{"formula": "Ru", "sg": "#194", "case": "ordered alloy with Sc on 1 of 16 Ru sites, P6̄m2 Ru₁₅Sc cell, zero net charge, [0001] tensile loading, transverse and shear stresses relaxed", "xc": "r²SCAN", "remark": "run without spin, though a magnetic state lies lower at the highest stress", "bond length d of the most stretched Ru–Ru pair at a tensile strain of 12.5% [Å]": 3.066, "bond length d of the most stretched Ru–Ru pair at a tensile strain of 15% [Å]": 3.158, "bond length d of the most stretched Ru–Ru pair at a tensile strain of 17.5% [Å]": 3.240}